Calculated properties

CrBO3 in Pnma
functional: r2SCAN+U, Reuss's bound at 300 K
r2SCAN+U Reuss bulk modulus BR at 300 K: 192.3 GPa